{"compound": "AuB3", "space_group": "P-6m2", "method": "PBEsol", "density of states within about 0.2 eV of the Fermi level [states/eV per atom]": 0.050, "Drude plasma energy (mean over directions) [eV]": 3.646, "Drude plasma energy (in the basal plane) [eV]": 3.486, "Drude plasma energy (along c) [eV]": 3.949, "resistivity times mean free path, ρλ (mean over directions) [10⁻¹⁶ Ω m²]": 35.98, "resistivity times mean free path, ρλ (in the basal plane) [10⁻¹⁶ Ω m²]": 39.57}
{"compound": "WSSe", "space_group": "#156", "method": "optB86b-vdW", "remark": "doubtful: it includes the strain energy of another functional's geometry", "formation energy [eV per atom]": -0.75}
{"compound": "GaAl2P3", "space_group": "#20", "method": "PET-OMAD-S (machine-learned potential)", "formation energy [eV per atom]": -0.51}
{"compound": "La3YO4F4", "space_group": "#107", "method": "SevenNet-l3i5+D3(BJ) (machine-learned potential)", "shear modulus (Hill average) [GPa]": 43.57, "Young's modulus (Hill average) [GPa]": 115.3, "highest zone-centre vibration of the computed cell [cm⁻¹]": 551.3, "energy of mixing from YOF and LaOF in the P4/nmm structure [meV/atom]": 11.22, "Poisson's ratio (Hill average)": 0.323, "longitudinal speed of sound in a polycrystal [km/s]": 5.367}
{"compound": "MgGa2", "space_group": "#189", "method": "OFR2", "density of states within about 0.2 eV of the Fermi level [states/eV per atom]": 0.394}
{"compound": "Pb4ZnS4Te", "space_group": "Imm2", "method": "PBEsol", "remark": "doubtful: the gap is so narrow that the bands may be crossed or inverted", "computed smallest direct gap [eV]": 0.433}
{"compound": "Mg2La4TlGaN2", "space_group": "#139", "method": "HSE06", "remark": "doubtful: the cell and its end members may not have kept one structure", "energy of mixing from MgLa2TlN and MgLa2GaN in the P4/mmm structure [meV/atom]": 3.888}
{"compound": "In2GeTe", "space_group": "I-42d", "system": "+1.6% biaxial strain in the (001) plane, other dimensions held", "method": "vdW-DF-cx", "energy relative to the unstrained cell [meV/atom]": 4.099, "mean in-plane stress, positive in tension [GPa]": 1.199}
{"compound": "BaPtBiO6", "space_group": "#149", "method": "MACE-MPA-0 (machine-learned potential)", "remark": "without LO-TO splitting", "highest zone-center phonon [cm⁻¹]": 565}
{"compound": "Ga8P7As", "space_group": "#216", "method": "HISS", "computed smallest direct gap [eV]": 2.371}
{"compound": "strontium iodide", "space_group": "#166", "method": "LDA", "remark": "without LO-TO splitting", "highest zone-center phonon [cm⁻¹]": 138}
{"compound": "SrPtSb2", "space_group": "#65", "method": "PBEsol", "lowest optical phonon at the zone centre (negative if imaginary) [cm⁻¹]": 57.32}